Simulation summary

We ran HISS on C13H10N4O5 [C2] and found that its calculated minimum direct band gap is 3.431 eV.